Simulation summary

polar orthorhombic (Pca21) ZrO2 with Mg on 3.12% of the cation sites and compensating vacancies on 1.56% of the O sites ((001) film at +2% biaxial strain, one quasi-random Zr31MgO63 cell, uniform polarization reversal through the tetragonal structure) was studied in PBEsol (remark: not checked against measurements; the tetragonal structure is no minimum here, so the path may pass by others), where its energy difference between the reversed and initial states at fixed dopant positions equals 6.6 meV per formula unit and its spontaneous polarization Ps (half the switched charge along c) equals 42.7 μC cm⁻².

Within r2SCAN+rVV10, polar orthorhombic (Pca21) HfO2 with Si on 3.12% of the cation sites and uncompensated vacancies on 1.56% of the O sites (stress-free, one quasi-random Hf31SiO63 cell, uniform polarization reversal with the polar and spacer layers swapping roles) (remark: not checked against measurements) is found to have an energy difference between the reversed and initial states at fixed dopant positions of 27.6 meV per formula unit and a spontaneous polarization Ps (half the switched charge along c) of 49.6 μC cm⁻².

polar orthorhombic (Pca21) HfO2 with Al on 6.25% of the cation sites and compensating vacancies on 1.56% of the O sites ((111) film at -1% biaxial strain, one quasi-random Hf30Al2O63 cell, uniform polarization reversal with the polar and spacer layers swapping roles) was studied in r2SCAN (remark: not checked against measurements), where its energy difference between the reversed and initial states at fixed dopant positions equals 15.3 meV per formula unit and its spontaneous polarization Ps (half the switched charge along c) equals 41.7 μC cm⁻².

Within PBEsol, HfO2 in the polar orthorhombic Pca2_1 structure with Y replacing 6.25% and Ce replacing 3.12% of the cations, charge-balanced by vacancies on 1.56% of the O sites (stress-free boundary conditions, one quasirandom Hf29Y2CeO63 simulation cell, whole-cell polarization switching that swaps polar and spacer layers) (remark: not checked against measurements) is found to have an energy difference between the reversed and initial states at fixed dopant positions of 20.6 meV per formula unit and a spontaneous polarization Ps (half the switched charge along c) of 46.9 μC cm⁻².

polar orthorhombic (Pca21) ZrO2 with Ce on 6.25% of the cation sites (Zr30Ce2O64 SQS (one configuration), (111) film strained biaxially by +3%, collective polarization reversal, o-t-o path) was studied in r2SCAN+rVV10 (remark: not checked against measurements; the tetragonal structure is distorted), where its energy difference between the reversed and initial states at fixed dopant positions equals -5.6 meV per formula unit, its spontaneous polarization Ps (half the switched charge along c) equals 39.0 μC cm⁻² and its out-of-plane spontaneous polarisation equals 21.9 μC cm⁻².

polar orthorhombic (Pca21) ZrO2 with Mo on 12.5% of the cation sites and compensating vacancies on 6.25% of the cation sites (stress-free, one quasi-random Zr26Mo4O64 cell, uniform polarization reversal with the polar and spacer layers swapping roles) was studied in r2SCAN+rVV10 (remark: not checked against measurements), where its energy difference between the reversed and initial states at fixed dopant positions equals 7.9 meV per formula unit and its spontaneous polarization Ps (half the switched charge along c) equals 40.4 μC cm⁻².

Within LDA, HfO2 in the polar orthorhombic Pca2_1 structure with La replacing 6.25% and Ce replacing 3.12% of the cations, charge-balanced by vacancies on 1.56% of the O sites (stress-free boundary conditions, one quasirandom Hf29La2CeO63 simulation cell, whole-cell polarization switching that swaps polar and spacer layers) (remark: not checked against measurements) is found to have an energy difference between the reversed and initial states at fixed dopant positions of 20.4 meV per formula unit and a spontaneous polarization Ps (half the switched charge along c) of 47.7 μC cm⁻².

Within r2SCAN+rVV10, polar orthorhombic (Pca21) ZrO2 with Gd on 3.12% of the cation sites and Nb on 3.12% of the cation sites (stress-free, one quasi-random Zr30GdNbO64 cell, uniform polarization reversal with the polar and spacer layers swapping roles) (remark: not checked against measurements) is found to have an energy difference between the reversed and initial states at fixed dopant positions of 0.3 meV per formula unit and a spontaneous polarization Ps (half the switched charge along c) of 53.4 μC cm⁻².

Within LDA, polar orthorhombic (Pca21) ZrO2 with In on 6.25% of the cation sites and Nb on 6.25% of the cation sites (stress-free, one quasi-random Zr28In2Nb2O64 cell, uniform polarization reversal with the polar and spacer layers swapping roles) (remark: not checked against measurements) is found to have an energy difference between the reversed and initial states at fixed dopant positions of 1.5 meV per formula unit and a spontaneous polarization Ps (half the switched charge along c) of 56.6 μC cm⁻².

Within LDA, La-substituted wurtzite Al0.75Sc0.25N (8.33% cation-site substitution) (ε = -2% (biaxial), (0001) film, Al32Sc12La4N48 SQS supercell, collective wurtzite-to-wurtzite inversion via the layered-hexagonal geometry) (remark: not checked against measurements) is found to have an energy difference between the reversed and initial states at fixed dopant positions of 19.9 meV per formula unit and a spontaneous polarization Ps (half the switched charge along c) of 122.2 μC cm⁻².

Within LDA, Ca-doped polar orthorhombic Hf0.5Zr0.5O2 (Pca2₁) with Ca on 3.12% of cation sites and charge-compensating vacancies on 1.56% of O sites (stress-free boundary conditions, one quasirandom Zr16Hf15CaO63 simulation cell, whole-cell polarization switching that swaps polar and spacer layers) (remark: not checked against measurements) is found to have an energy difference between the reversed and initial states at fixed dopant positions of 19.4 meV per formula unit and a spontaneous polarization Ps (half the switched charge along c) of 52.0 μC cm⁻².

Within LDA, polar orthorhombic (Pca2_1) Hf0.5Zr0.5O2, Sn on 6.25% of cation sites, uncompensated O vacancies on 1.56% of O sites (stress-free boundary conditions, one quasirandom Hf15Zr15Sn2O63 simulation cell, whole-cell polarization switching that swaps polar and spacer layers) (remark: not checked against measurements) is found to have an energy difference between the reversed and initial states at fixed dopant positions of 20.2 meV per formula unit and a spontaneous polarization Ps (half the switched charge along c) of 53.5 μC cm⁻².

Gd-doped polar orthorhombic Hf0.5Zr0.5O2 (Pca2₁) with Gd on 6.25% of cation sites and charge-compensating vacancies on 1.56% of O sites ((111) film with εxx = εyy = +2% in the film plane, one Hf15Zr15Gd2O63 SQS supercell, homogeneous reversal, former spacer layers carrying the polarization afterwards and former polar layers acting as spacers) was studied in r2SCAN+rVV10 (remark: not checked against measurements), where its energy difference between the reversed and initial states at fixed dopant positions equals 11.5 meV per formula unit, its spontaneous polarization Ps (half the switched charge along c) equals 42.3 μC cm⁻² and its out-of-plane spontaneous polarisation equals 24.0 μC cm⁻².

Sr-doped polar orthorhombic ZrO2 (Pca2₁) with Sr on 3.12% of cation sites and charge-compensating vacancies on 1.56% of O sites ((001) film with εxx = εyy = +2% in the film plane, one Zr31SrO63 SQS supercell, homogeneous reversal, former spacer layers carrying the polarization afterwards and former polar layers acting as spacers) was studied in r2SCAN+rVV10 (remark: not checked against measurements), where its energy difference between the reversed and initial states at fixed dopant positions equals 13.7 meV per formula unit and its spontaneous polarization Ps (half the switched charge along c) equals 41.2 μC cm⁻².

polar orthorhombic (Pca21) ZrO2 with Sc on 6.25% of the cation sites and compensating vacancies on 1.56% of the O sites ((111) film at -2% biaxial strain, one quasi-random Zr30Sc2O63 cell, uniform polarization reversal through the tetragonal structure) was studied in r2SCAN (remark: not checked against measurements), where its energy difference between the reversed and initial states at fixed dopant positions equals 0.7 meV per formula unit and its spontaneous polarization Ps (half the switched charge along c) equals 51.0 μC cm⁻².

Within r2SCAN, O-deficient orthorhombic Pca2_1 ZrO2 with uncompensated vacancies on 6.25% of the O sites (Zr32O60 simulation cell under stress-free conditions, homogeneous 180° switching with the roles of the ferroelectric and spacer layers reversed) (remark: not checked against measurements; an electronic state is unsure; a structure has almost no gap, so the k-mesh may be too coarse) is found to have an energy difference between the reversed and initial states at fixed dopant positions of 32.5 meV per formula unit.